With r2SCAN+rVV10//rev-vdW-DF2, we obtain for the (0001) facet of Ti₅Si₃, Si/Ti-terminated, with adsorbed CH₃O (A = 1.44 nm²) (remark: not checked against measurements; run without spin, with rev-vdW-DF2's change with spin added; the program warned about an electronic state) a mean formation energy per adsorbate (0.7 per nm², against CH4(g), H2O(g) and H2(g)) of -1.48 eV, a mean formation energy per adsorbate (2.8 per nm², against CH4(g), H2O(g) and H2(g)) of -1.13 eV, a mean formation energy per adsorbate (3.5 per nm², against CH4(g), H2O(g) and H2(g)) of -0.94 eV, a mean formation energy per adsorbate (4.2 per nm², against CH4(g), H2O(g) and H2(g)) of -0.81 eV and a mean formation energy per adsorbate (5.6 per nm², against CH4(g), H2O(g) and H2(g)) of -0.63 eV.